Computed values

r²SCAN predicts that CuIn₃P₂S₂ (space group #115) (at 600 K) has a phonon thermal conductivity in the a direction inside one 100 nm grain of 2.3 W m-1 K-1, an intragrain lattice thermal conductivity along b for a grain size of 100 nm of 2.3 W m-1 K-1 and an intragranular κ_lat along the c axis (grain size 100 nm) of 1.4 W m-1 K-1.